Simulation summary

H-covered Rh(100) surface, 15.5 H/nm² by r2SCAN+rVV10 on rescaled rev-vdW-DF2 geometries (remark: the same calculation in rev-vdW-DF2 missed its lab check on pure metals) → average H binding energy per atom relative to gas-phase ½ H2, negative when exothermic -0.58 eV
a layer of atomic H on the stepped Ru(10-15) surface, 9.9 H atoms/nm² by BEEF-vdW on rescaled rev-vdW-DF2 geometries (remark: the same calculation in rev-vdW-DF2 missed its lab check on pure metals) → average H binding energy per atom relative to gas-phase ½ H2, negative when exothermic -0.39 eV
layer of atomic H on the Mo/Si-terminated tetragonal MoSi2(110) surface, 9.3 H/nm² by RPBE on rescaled rev-vdW-DF2 geometries (remark: the same calculation in rev-vdW-DF2 missed its lab check on pure metals; metastable, as a structure with two adatoms bonded lies lower) → average H binding energy per atom relative to gas-phase ½ H2, negative when exothermic -0.15 eV